First-principles data

monolayer SnSe2 on monolayer GaSe in antiparallel AbbA AcB stacking, stacking written from the bottom layer up, anion sites capitalized, lattice mismatch fully accommodated by strain by optB86b-vdW (remark: not checked against measurements) → electrostatic potential step (vacuum above minus below) -58.1 mV
untwisted (0°) bilayer of PtSe2 atop ZrS2 with the stacking sequence AbC AbC, stacking written from the bottom layer up, anion sites capitalized, lattice mismatch fully accommodated by strain by optB86b-vdW (remark: not checked against measurements) → electrostatic potential step (vacuum above minus below) 39.2 mV, interlayer shear mode of rigid layers 20.4 cm-1, interlayer breathing mode of rigid layers 33.7 cm-1